r²SCAN molecular dynamics gives the recoil ejection of SiF3 from the surface of Si0.5Ge0.5(100)-(2×1), with one H on each dimer atom, then modified (H replaced by F: 4.9 per nm²) (single trajectory, recoil energy 4.057 eV, whole SiF₃ group kicked along the outward surface normal, 1 Si–Ge bond to the surface, group's Si atom 0.89 Å below the topmost atom, 1.22 nm² cell, 0 K) a kinetic energy of SiF₃ along the surface normal at t = 17.8 fs of 3.42 eV, a kinetic energy of SiF₃ along the surface normal at t = 37.3 fs of 2.45 eV, a kinetic energy of SiF₃ along the surface normal at t = 59.8 fs of 1.57 eV, a kinetic energy of SiF₃ along the surface normal at t = 91.3 fs of 0.83 eV and a kinetic energy of SiF₃ along the surface normal at t = 133.3 fs of 0.46 eV.